DFT results

formula  space group  expt.  theory  result
brookite TiO2  Pbca  band gap = 3.2 eV (brookite)  an optimally tuned hybrid  calculated band gap 4.00 eV
Ti2ZnN  P63/mmc  -  r2SCAN meta-GGA  cell volume per atom 13.0 Å^3/atom